Computed values

- H/Si(110) (H-capped everywhere but the reacting site), band of the scissor of SiH2 bonded to two Si (one mode per cell) at the reacting site after the step Si2H6(g) → Si2H5* + H* (at two bonded surface atoms (bare Si and bare Si)), cell area 1.3 nm²: r2SCAN+rVV10 (remark: the product may have lower forms) harmonic vibrational frequency 909 1/cm, harmonic freq. (deuterated, H → D) 661 1/cm
- alpha-quartz SiO2 (P3221), Ge on Si's site next to interstitial O, charge +2, C1 symmetry, local vibrational mode: the only one, mainly a stretch of O-O: PBEsol at r2SCAN's lattice (remark: its lab check passed, but had no case like this) harmonic frequency 1413 1/cm
- hydroxylated m-HfO2(001) with 7.6 bridging OH/nm², band of the rock of CH3 bonded to Si (mixed with the antisymmetric Si-C stretch of CH3 bonded to Si; the 2nd highest in wavenumber of 3 such; 2 modes per cell) at the reacting site after the step O-H* + SiMe3(NMe2) → O-SiMe3* + HNMe2, cell area 1.1 nm²: rev-vdW-DF2 (remark: such values missed their lab check in r2SCAN+rVV10; the product may have lower forms) harmonic vibrational frequency (intensity-weighted average) 751 1/cm
- gaseous HCN, name: hydrogen cyanide: ωB97X-D3(BJ) harmonic vibrational frequency of mode 1 of 4 (ascending order) 786 1/cm, harmonic vibrational frequency of mode 2 of 4 (ascending order) 788 1/cm, harmonic vibrational frequency of mode 3 of 4 (ascending order) 2240 1/cm, harmonic vibrational frequency of mode 4 of 4 (ascending order) 3462 1/cm
- sapphire (Al2O3), C–Cl complex (C_Al–Cl_O), charge +2, C1 symmetry, local vibrational mode: the 3rd highest of 3, mostly of atoms other than the defect's C: RPBE at r2SCAN's lattice (remark: its lab check passed, but had no case like this) harmonic frequency 1057 1/cm
- 4H-SiC, B–F complex (B_C–F_C), 4H polytype, charge +2, Cs symmetry, local vibrational mode: the 2nd highest of 2, in a phonon gap: RPBE at r2SCAN's lattice (remark: its lab check passed, but had no case like this) harmonic frequency 714 1/cm
- β-Si3N4 (P6_3/m), B–C complex (B_Si–C_N), charge +1, C1 symmetry, local vibrational mode: the 2nd highest of 3: PBEsol at r2SCAN's lattice (remark: may lie within the host's longitudinal optical band) harmonic frequency 1137 1/cm
- (OH + H)/Ge(100)-(2×1) with one pair on every dimer and all pairs oriented alike along the row, band of the antisymmetric deformation of CH3 bonded to C (mixed with the scissor of CH2 bonded to C and N; 6 modes per cell) at the reacting site after the step O-H* + Hf(NEtMe)4 → O-Hf(NEtMe)3* + HNEtMe, cell area 1.3 nm²: rev-vdW-DF2 (remark: the product may have lower forms) harmonic vibrational frequency (intensity-weighted average) 1431 1/cm